As dangling bond with mixed Al/Ga/In back bonds (one of each) near the As-terminated In$_{0.5}$Ga$_{0.5}$As(001)/Al$_2$O$_3$ interface, 1.0 Å into the In0.5Ga0.5As from interface 2, the lower As-terminated (001) face of In0.5Ga0.5As against Al2O3, total charge 0, reaction: As-H + HF → As-F + H2 / HSE06 (remark: one path at one site in one model; an end point may not be fully relaxed; not checked against measurements) / energy of the final state with respect to the neutral passivated site alone and a free HF molecule: 1.06 eV / asymptotic reaction energy (separated reactants to separated products): 0.52 eV